First-principles data

Within r2SCAN meta-GGA, Ba6Sr2Ni (Fm-3m) is found to have an energy of formation of 0.01 eV per atom.